Computed values

1. rhombohedral ScSbSeTe2 (R3m), two-dimensional (2D) nanosheet, 1 layer: HSEsol (remark: doubtful) EA 3.2 eV
2. HfO2, (001) film, about 8 Å thick: HSE06@PBE EA 1.7 eV
3. trigonal GeSiC (P3m1), (11-20)-oriented surface, 10.0 Å film: PBE EA 4.4 eV
4. zinc-blende gallium(III) arsenide, (110)-oriented surface, 4.0 Å film: HSE06 EA 3.4 eV [measured: electron affinity 4.07 eV (single crystal, (110) face, photoelectric threshold minus gap)]
5. β-silicon nitride, (0001)-oriented surface, 4.4 Å film: PBEsol EA 4.6 eV [measured: Si3N4 (amorphous): electron affinity 2.1 eV]
6. trigonal scandium indium nitride (ScInN2) (P3m1), (11-20)-oriented surface, 7.1 Å film: PBEsol EA 3.3 eV
7. trigonal lanthanum yttrium oxide (LaYO3) (P3m1), (11-20)-oriented surface, 7.6 Å film: HSE06@PBE EA 1.1 eV
8. tetragonal potassium thallium iodide (KTlI2) (P4/mmm), (110)-oriented surface, 9.2 Å film: PBE EA 2.8 eV
9. Ba2PtH6 (Cmce), (110) surface, 5.4 Å film: PBE EA 1.6 eV
10. orthorhombic Zn-Bi compound ZnBi (Pbca), (001)-oriented surface, 8.5 Å film: PBE EA 3.9 eV
11. Al4TeSeS2, two-dimensional (2D) nanosheet: PBE (remark: doubtful) EA 3.9 eV
12. orthorhombic Zn3SSe2 (Cmc21), (100)-oriented surface, 11.7 Å film: PBEsol EA 3.8 eV